DFT results

H abstraction from adsorbed AlH2(N(CH3)3), giving AlH(N(CH3)3)* + H*, on Mo(110) was studied in rev-vdW-DF2 (remark: this method missed its lab check; no saddle, as the path falls straight to the products; further bonds break past the saddle), where its top of the proposed energy profile, referenced to the adsorbed reactant equals 0.02 eV.